DFT results

Q: What does DFT-PBE give for a free-standing 2D crystal of Hf1 Se4 Ta1?
A: The calculated band gap is 0.00 eV.

Task: estimate the DFT-PBE result for Al1 B1 P2 (No. 115).
Answer: calculated band gap 0.72 eV